First-principles data

| formula | symmetry | system | method | remark | net spin on the atom (in its Voronoi cell) [electrons] |
|---|---|---|---|---|---|
| diamond cubic Si | - | substitutional Ge paired with H in an interstitial position, charge 0, spin 1/2, about C3v symmetry, nucleus: Ge with 1 H at 1.71 Å and 3 Si at 2.36 Å, part of the defect and with the most spin | PBEsol on HSE06 geometries | this charge is never the stable one; probably depends on the cell's size | 0.115 |
| 4H-SiC | #186 | substitutional B on the C site paired with substitutional N on the C site, 4H polytype, charge +1, spin 1/2, on the hexagonal site of C and the quasi-cubic site of C, about C1 symmetry, nucleus: Si with 3 C at 1.87 to 1.90 Å and 1 B at 2.00 Å, 2.0 Å from the atom with the most spin | DD-PBE0 on HSE06 geometries | - | 0.090 |